{"compound": "shorted capacitor of wurtzite Al0.67Sc0.33N (0001) on Pt(111) and under Ti-ended TiN(111)", "system": "8 cation planes thick, ordered alloy with zigzag chains of the rarer cation, fcc Pt and rock-salt TiN strained to fit the film, abrupt single-domain model, polarized away from the top interface, planes counted from the interface that the polarization points away from", "method": "r2SCAN+rVV10", "remark": "not checked against measurements; the top electrode is strained by up to 5.6%", "average cation charge from Bader analysis in cation layer 1 [e]": 2.15, "average cation charge from Bader analysis in cation layer 2 [e]": 2.23, "average cation charge from Bader analysis in cation layer 3 [e]": 2.23, "average cation charge from Bader analysis in cation layer 4 [e]": 2.23, "average cation charge from Bader analysis in cation layer 5 [e]": 2.23, "average cation charge from Bader analysis in cation layer 6 [e]": 2.23}
{"compound": "Ir", "space_group": "Fm-3m", "system": "free-standing 2.32 nm thick (110) film, 17 atomic layers", "method": "PBEsol + non-self-consistent spin-orbit coupling on rescaled r2SCAN geometries", "N(E_F) [states/(eV atom)]": 1.09}